crystal & space group & case & theory & density of states within about 0.2 eV of the Fermi energy [states/eV per atom] \\
\hline
(10-10) MgLaPd surface & P-62m, no. 189 & 6.6-Å-thick slab & HISS & 0.697 \\
(10-10) Pt₂AuSn₆ surface & P-31m, no. 162 & 17.3-Å-thick slab & LDA & 0.463 \\
BaMgAu₂Zn & - & thin film exposing the (100) face, approx. thickness 9 Å, Cd instead of the outermost Au & GGA-PBEsol & 0.624 \\
(010) TiBi₂ surface & Fddd, no. 70 & 5.1-Å-thick slab & LDA & 0.976 \\